Computed values

Within SevenNet-0 (machine-learned potential), SrPbBiTaO<sub>6</sub> (space group No. 8) is found to have an energy difference ΔE with respect to the Amm2 arrangement having 100% dissimilar-atom pairs of -31.42 meV per atom.